{"formula": "MgNa2S4Sn", "sg": "P-42m, no. 111", "xc": "HSE", "electron effective mass m* [mₑ]": 0.32}
{"formula": "Cs3H3MoO3", "sg": "R3, no. 146", "xc": "WC", "electron effective mass m* [mₑ]": 1.06}
{"formula": "tungsten(VI) oxytetrabromide", "sg": "I4, no. 79", "case": "under biaxial strain of -0.75% in the (001) plane", "xc": "r2SCAN+rVV10", "electron effective mass m* [mₑ]": 0.94}
{"formula": "KMgCuO2", "sg": "P2/c", "xc": "HLE16", "electron effective mass m* [mₑ]": 0.80}
{"formula": "C16H4F6P2Te2", "sg": "P-1, no. 2", "xc": "r2SCAN+D3(BJ)", "remark": "doubtful", "electron effective mass m* [mₑ]": 4.94}
{"formula": "magnesium tetraboride", "sg": "Pnma, no. 62", "case": "under biaxial strain of +1.2% in the (001) plane", "xc": "GGA-PBEsol", "remark": "doubtful: the gap is so narrow that the bands may be inverted", "electron effective mass m* [mₑ]": 0.45}
{"formula": "AgBaPSe4", "sg": "I-4, no. 82", "xc": "BLYP", "remark": "doubtful", "electron effective mass m* [mₑ]": 0.42}
{"formula": "Bi4S3Te3", "sg": "Cm", "case": "+3% biaxial strain in the (0001) plane", "xc": "r2SCAN+D3(BJ)", "remark": "doubtful: two programs disagree under rev-vdW-DF2", "electron effective mass m* [mₑ]": 0.28}
{"formula": "zirconium(IV) molybdate", "sg": "P-3m1, no. 164", "case": "+2% uniaxial strain parallel to [1-100]", "xc": "rev-vdW-DF2", "remark": "doubtful", "electron effective mass m* [mₑ]": 0.86}
{"formula": "Br4Cs2I2Sn", "sg": "I4/mmm, no. 139", "xc": "HSE", "electron effective mass m* [mₑ]": 0.40}
{"formula": "GaN4Y3", "sg": "C2/m, no. 12", "xc": "TASK", "electron effective mass m* [mₑ]": 0.35}
{"formula": "BaS4SnSr", "sg": "I4mm, no. 107", "xc": "TASK", "electron effective mass m* [mₑ]": 0.53}